{"compound": "cobalt triantimonide skutterudite", "system": "spin-unpolarized", "measured": "CoSb3 (Im-3): formation enthalpy -0.163 eV/atom (298 K)", "method": "r²SCAN+rVV10", "ΔE_f [eV per atom]": -0.15}